Simulation summary

Calculations on the (011) surface of Co2(SeO3)F2 in Pnma (ending in O over Se) with r2SCAN+U yield a magnetization integrated within the sphere around each topmost Co atom of 2.56 μB. Calculations on the (110) surface of Cr2AlB2 in Cmmm (ending in Cr over B) with DFT (r2SCAN) yield a magnetization integrated within the sphere around each topmost Cr atom of 2.43 μB.